First-principles data

Task: estimate the transition-state theory on r2SCAN+rVV10 (no better than guessing on published processes) result for the initial uptake of tetrakis(tert-butoxo)hafnium after the inhibitor bis(dimethylamino)dimethylsilane (100 Pa; a full layer wherever it stays) on bare W(110) versus amorphous Si3N4 with 4.3 NH2 and 4.3 NH per nm² (precursor at 10 Pa) (remark: this method missed its lab check on sticking probabilities; first steps on ideal surfaces, not a film's selectivity; one patch of a glass that a learned potential made; the slab has a lower form; this approach missed its lab check on selectivity; uptake on W(110) may be too high).
Answer: log10 of the uptake selectivity for W(110) over Si3N4 (ratio of rates) at 150 °C -16.5, log10 of the uptake selectivity for W(110) over Si3N4 (ratio of rates) at 250 °C -14.2 and log10 of the uptake selectivity for W(110) over Si3N4 (ratio of rates) at 350 °C -12.0